According to SCAN, the strontium iridium germanide SrIrGe₃ in Fmm2, #42 has a density of states N(E) averaged over approximately E_F ± 0.4 eV of 0.359 states/eV per atom.

At the r2SCAN+SOC level, MgAu5Cu4 in P4/mmm shows a density of states N(E) averaged over approximately E_F ± 0.4 eV of 0.282 states/eV per atom.

According to GGA-PBEsol, the neutral point defect Nb_{Ta} (3-fold site) in tantalum niobium carbide TaNbC₂ in P31m, #157 (36-atom cell) has a density of states N(E) averaged over approximately E_F ± 0.4 eV of 0.530 states/eV per atom.

At the optB88-vdW level, HfTiIr₄Zn₂ intermetallic in P4/mmm, #123 (remark: doubtful) shows a density of states N(E) averaged over approximately E_F ± 0.4 eV of 0.225 states/eV per atom.

At the r²SCAN level, V substituting for Nb (next to 2 Mo, 4 Nb and 8 Ti) in Ti5Nb5Mo2 in C2/m (20% V) shows a density of states N(E) averaged over approximately E_F ± 0.4 eV of 1.343 states/eV per atom.

According to HSE, YTiCu5Pd in Pmm2 has a density of states N(E) averaged over approximately E_F ± 0.4 eV of 0.456 states/eV per atom and a mixing enthalpy with respect to Pmm2 YTiPd₆ and Pmm2 YTiCu₆ of -29.36 meV atom⁻¹.

According to rMS-RPBEl, YZrMo₄ intermetallic in F-43m, #216 has a density of states N(E) averaged over approximately E_F ± 0.4 eV of 0.890 states/eV per atom.

At the rev-vdW-DF2 level, the vanadium tin tantalum telluride VSn₂TaTe₈ in P2/m, #10 shows a density of states N(E) averaged over approximately E_F ± 0.4 eV of 0.569 states/eV per atom, a spin polarisation near the Fermi level of 18.29 % and a highest spin moment of any atom of 0.986 μ_B.